Computed values

[PBE0-D3(BJ)//ωB97X-D3(BJ)] product complex (PC) for the ligand exchange MoF₆(g) + Al(C₂H₅)₃(g) → Mo(C₂H₅)F₅(g) + Al(C₂H₅)₂F(g), S = 0 (remark: not checked against measurements): enthalpy relative to the separated reactants at 298 K = -182.4 kJ mol⁻¹
[ωB97M-V//ωB97X-D3(BJ)] gas-phase DEA channel Fe(CO)₃(NH₃) + e⁻ → Fe(CO)₃⁻ + NH₃ (remark: not checked against measurements; a ground state's spin is unsure): reaction threshold energy from thermochemistry at 0 K = -0.15 eV
[r²SCAN] CuAl2 (space group I4/mcm), free-standing 0.8 nm diameter [110] nanowire, 30 atoms per repeat, as Al20Cu10: average bond length change upon relaxation from the ideal cut = -1.7 %, max. NW cross-sectional width (nucleus to nucleus) = 7.1 angstrom
[r2SCAN+rVV10] m-HfO₂(-111) surface (P21/c phase), with water at a chemical potential of -1.0 eV from a free molecule's energy at 0 K, lowest termination found (remark: this method missed its lab check): surface energy = 1.03 J/m²